Computed values

Within DFT (r2SCAN), the (111) surface of Zr2TcSi2 in P4/mbm is found to have a surface energy of 2.17 J/m2.